Calculated properties

* orthorhombic AlLiSe2 (Pna21): DFT (r2SCAN) elastic constant C$_{11}$ 69.6 GPa, elastic constant C$_{12}$ 32.1 GPa, elastic constant C$_{13}$ 21.5 GPa, elastic constant C$_{22}$ 58.7 GPa, elastic constant C$_{23}$ 24.1 GPa, elastic constant C$_{33}$ 75.8 GPa
* Zr$_2$(PO$_4$)$_2$(SO$_4$) (Cc): DFT (r2SCAN) elastic constant C$_{44}$ 44.9 GPa, elastic constant C$_{55}$ 44.4 GPa, elastic constant C$_{66}$ 41.8 GPa, elastic constant C$_{15}$ -0.3 GPa, elastic constant C$_{25}$ -16.7 GPa, elastic constant C$_{35}$ -9.6 GPa
* BeZnGe$_2$As$_4$ (I$\bar{4}$): DFT (r2SCAN) elastic constant C$_{16}$ -0.3 GPa
* SrCa3Sn2 (Pmc21): DFT (r2SCAN) elastic constant C$_{44}$ 19.3 GPa, elastic constant C$_{55}$ 27.8 GPa, elastic constant C$_{66}$ 21.3 GPa
* copper zinc aluminum telluride CuZn$_2$AlTe$_4$ (I$\bar{4}$2m): r²SCAN+rVV10 and r²SCAN elastic constant C$_{11}$ 77.8 GPa, elastic constant C$_{12}$ 43.9 GPa, elastic constant C$_{13}$ 44.7 GPa, elastic constant C$_{33}$ 77.6 GPa, elastic constant C$_{44}$ 35.4 GPa, elastic constant C$_{66}$ 35.1 GPa
* Mg$_2$TeSe (Cm): r²SCAN+rVV10 and r²SCAN elastic constant C$_{44}$ 19.4 GPa, elastic constant C$_{55}$ 15.9 GPa, elastic constant C$_{66}$ 11.4 GPa, elastic constant C$_{15}$ 2.1 GPa, elastic constant C$_{25}$ 5.0 GPa, elastic constant C$_{35}$ -8.1 GPa
* Ga$_4$GeSb$_2$Te (I$\bar{4}$2m): r²SCAN+rVV10 and r²SCAN elastic constant C$_{11}$ 87.0 GPa, elastic constant C$_{12}$ 40.0 GPa, elastic constant C$_{13}$ 39.5 GPa, elastic constant C$_{33}$ 88.4 GPa, elastic constant C$_{44}$ 43.2 GPa, elastic constant C$_{66}$ 43.2 GPa
* InNbO4 (Pnc2): DFT (r2SCAN) elastic constant C$_{44}$ 60.5 GPa, elastic constant C$_{55}$ 56.8 GPa, elastic constant C$_{66}$ 92.2 GPa